Computed values

r²SCAN+rVV10 run on a 4-atom Ni cluster on monolayer 1T-PtSe2, lowest heaped or upright form finished: min. d(Ni–Ni), intracluster = 2.27 angstrom, min. distance to a surface selenium atom = 2.31 angstrom, cluster charge by Bader (QTAIM) partitioning = 0.84 e, total Hirshfeld spin moment of the cluster = 2.5 Bohr magnetons, cluster adhesion energy referenced to the unrelaxed gas-phase cluster in its supported shape (positive means bound) = 4.74 eV
r²SCAN+rVV10 run on cluster of 2 nickel atoms on hydroxylated monoclinic HfO2(-111) with terminal and bridging OH densities of 2.3 and 2.3 per nm², lowest-energy flat-lying configuration finished: min. d(Ni–Ni), intracluster = 2.21 angstrom, min. distance to a surface oxygen atom = 1.91 angstrom, cluster charge by Bader (QTAIM) partitioning = 0.22 e, total Hirshfeld spin moment of the cluster = 2.0 Bohr magnetons, cluster adhesion energy referenced to the unrelaxed gas-phase cluster in its supported shape (positive means bound) = 3.58 eV